Compound & Case & Theory & Remark & Result \\
\hline
amorphous SiO2 with 4.1 OH/nm² & reaction [C4H10O2Si]H* + HfCl4 → [C4H10O2Si]HfCl3* + HCl at a full inhibitor layer of butyltrihydroxysilane (bound by Si(nBu)(OH)3 + H* → SiC4H11O2* + H2O; 2.8 per nm²), less one molecule per cell,, in-plane cell area 1.45 nm², pressure of the gas 10 Pa & transition-state theory on r²SCAN+rVV10 & not checked against measurements; one patch of a glass that a learned potential made; the slab has a lower form; with estimated vibrations & log10 of the prefactor of the reaction from the adsorbed state in s⁻¹ (250 °C) 13.6; log10 of the rate constant of the reaction from the adsorbed state in s⁻¹ (250 °C) 6.2 \\
bare Mo(110) & reaction [C2H5O]* + Hf(NMe2)4 → NMe2* + [C2H5O]Hf(NMe2)3 (Hf(NMe2)4 = tetrakis(dimethylamido)hafnium) at a full inhibitor layer of ethanol (bound by EtOH → C2H5O* + ½ H2; 5.9 per nm²), 1.54 nm² cell, gas at 10 Pa & transition-state theory on r²SCAN+rVV10 & not checked against measurements; an unconfirmed saddle; with estimated vibrations & log10 of the prefactor of the reaction from the adsorbed state in s⁻¹ (250 °C) 9.1; log10 of the rate constant of the reaction from the adsorbed state in s⁻¹ (250 °C) -9.4 \\
amorphous Al2O3 with 7.2 OH/nm² & reaction MoOF4 → MoOF3* + F* at a full inhibitor layer of aniline (bound by aniline + OH* → C6H6N* + H2O; 4.5 per nm²), in-plane cell area 1.11 nm², pressure of the gas 10 Pa & transition-state theory on r²SCAN+rVV10 & not checked against measurements; from a constrained structure, not a true saddle; one patch of a glass that a learned potential made; the slab has a lower form; the top may be a constrained point on the way into the layer; with estimated vibrations & log10 of the prefactor of the reaction from the adsorbed state in s⁻¹ (400 °C) 11.5; log10 of the rate constant of the reaction from the adsorbed state in s⁻¹ (400 °C) 3.7 \\
bare Ru(0001) & reaction Ti(NMe2)4 → Ti(NMe2)3* + NMe2* (Ti(NMe2)4 = tetrakis(dimethylamido)titanium) at a full inhibitor layer of (dimethylamino)trimethylsilane (bound by SiMe3(NMe2) → SiC5H14N* + ½ H2; 1.9 per nm²), 1.57 nm² cell, gas at 10 Pa & transition-state theory on r²SCAN+rVV10 & not checked against measurements; from a constrained structure, not a true saddle; the inhibitors move aside, over an unknown barrier; the top may be a constrained point on the way into the layer; with estimated vibrations & log10 of the prefactor of the reaction from the adsorbed state in s⁻¹ (250 °C) 8.5; log10 of the rate constant of the reaction from the adsorbed state in s⁻¹ (250 °C) -0.7 \\
a-Si3N4 slab terminated by NH2 (4.3 nm⁻²) and NH (4.3 nm⁻²) & reaction [C6H4N3]* + Ru(EtCp)2 → EtCp* + [C6H4N3]Ru(EtCp) (Ru(EtCp)2 = bis(ethylcyclopentadienyl)ruthenium) at a full inhibitor layer of benzotriazole (bound by benzotriazole + NH2* → C6H4N3* + NH3; 3.4 per nm²), less one molecule per cell,, in-plane cell area 1.16 nm², pressure of the gas 10 Pa & transition-state theory on r²SCAN+rVV10 & not checked against measurements; from a constrained structure, not a true saddle; its edge-sharing tetrahedra may be unusually reactive; one patch of a glass that a learned potential made; the slab has a lower form; with estimated vibrations & log10 of the prefactor of the reaction from the adsorbed state in s⁻¹ (250 °C) 12.9; log10 of the rate constant of the reaction from the adsorbed state in s⁻¹ (250 °C) -39.1 \\